We ran r2SCAN+rVV10 on borophosphosilicate glass with three B and two P to 14 Si (modelled as Si28B6P4O75) (over 5 cells of 113 atoms) (remark: the glass is a bond-switching model) and found that its density is 2.26 g/cm³.
When the N_O defect in a-Ga-Zn-O (Ga/Zn = 2/1) (O site originally coordinated by two Ga at 1.85 and 2.03 Å and two Zn at 2.12 and 2.15 Å) is calculated with HISS (remark: a learned potential made the glass; not checked against measurements, and a related check on crystals missed; a single hole may be bound too weakly; one site in one model; includes a lasting rearrangement of the glass), the U_eff is -0.12 eV.
We ran rev-vdW-DF2 on the reaction TaCp(CO)4* + H* → Ta(CO)4* + CpH* on Al-terminated Al3Ta(110) (remark: this method missed its lab check; the surface itself rearranges; only an estimate, as no saddle converged) and found that its reaction barrier referenced to the separately adsorbed reactants is 1.92 eV.
We ran ωB97M(2)//PBE0-D3(BJ) on the gas-phase reaction In(guan)3 → In(guan)2 + guan (guan: N,N'-diisopropyl-2-dimethylamidoguanidinato) (remark: not checked against measurements) and found that its bond dissociation enthalpy at 298 K is 339.8 kJ mol⁻¹.
When an In atom (bonded to 5 O; 3.78 Å from the defect) at an O vacancy (charge +2; the missing O was bonded to 2 Ga and 1 Zn; nearest metals Ga at 1.8 Å, Zn at 2.0 Å, Ga at 2.1 Å, Ga at 3.3 Å and Ga at 3.7 Å) in amorphous InGaZnO4 of low density (5.53 g/cm³) is calculated with HSE06 on r2SCAN geometries (remark: such values missed their lab check, which had only other elements; a learned potential made the glass), the ¹¹⁵In quadrupolar coupling constant C_Q is 349 MHz.
When dissociation of adsorbed C₂H₆ into 2 adsorbed CH₃ on Cu(111) is calculated with harmonic transition-state theory on r2SCAN+rVV10//rev-vdW-DF2 (remark: the same calculation in rev-vdW-DF2 missed its lab check on barriers), the log10 of the forward rate constant in s⁻¹ at 200 °C is -18.1, the log10 of the forward rate constant in s⁻¹ at 300 °C is -13.0, the log10 of the forward rate constant in s⁻¹ at 400 °C is -9.3, the 300 °C reverse rate constant per site at unit coverages, log10(k/s⁻¹) is -5.7 and the log10 of the reactive sticking coefficient at 300 °C is -24.3.
We ran HSE06-D3(BJ)//r2SCAN+rVV10 on the reaction N-H* + AlMe2(OiPr) → N-AlMe(OiPr)* + CH4 (first ligand exchange) on Si(100)-(2×1), with one NH2 and one H on each dimer, and every NH2 on the same side of the row (1.18 nm² cell) (remark: its k-points omit Γ, so the gap may be too wide) and found that its calculated E_gap (thin slab, incl. surface states, before reaction) is 1.96 eV, its vacuum-aligned highest occupied eigenvalue of the initial slab is -4.84 eV, its slab ε_LUMO referenced to the vacuum level (before reaction) is -2.87 eV, its calculated band gap Eg of the thin slab with surface states at the transition-state geometry is 1.99 eV, its calculated thin-slab Eg including surface states after reaction and desorption of any gaseous byproduct is 1.98 eV and its top of the slab's occupied states referenced to vacuum after the step once any gaseous product has left is -4.39 eV.
We ran DFT (r2SCAN) on polar orthorhombic (Pca21) ZrO2 with B on 6.25% of the cation sites and compensating vacancies on 1.56% of the O sites (stress-free, one quasi-random Zr30B2O63 cell) and found that its ⟨ε^S⟩, static relative permittivity is 24.4, its static dielectric constant along the long a axis at fixed strain is 21.0, its ε22(0), electronic plus ionic, at fixed strain is 24.9 and its κ along the polar axis c (static, fixed strain) is 27.1.